Simulation summary

[harmonic transition-state theory on RPBE//rev-vdW-DF2] the reaction Rh(C2H4)2(Cp)* + O* → Rh(C2H4)2* + cyclo[CH(O)CHCHCHCH]* on Rh(111) precovered with 5.1 O per nm², 1.57 nm² cell (remark: only an estimate, as no saddle converged; may be too fast, as any rise to the separated fragments isn't counted): log10 of the forward rate constant in s⁻¹ at 200 °C, per site at unit coverages = -3.0, log10 of the forward rate constant in s⁻¹ at 300 °C, per site at unit coverages = -0.2, log10 of the forward rate constant in s⁻¹ at 400 °C, per site at unit coverages = 1.8